DFT results

gas-phase dissociative electron attachment e⁻ + AlMe3(CO) → AlMe3⁻ + CO | r²SCAN-D4//ωB97X-D3(BJ) (remark: not checked against measurements) | E<sub>th</sub> (thermochemical, 0 K) 0.32 eV
gas-phase dissociative ionization e⁻ + GaMe2(OtBu) → GaMe2⁺ + OtBu + 2 e⁻ | B2GP-PLYP-D3(BJ)//ωB97X-D3(BJ) (remark: not checked against measurements) | E<sub>th</sub> (thermochemical, 0 K) 10.11 eV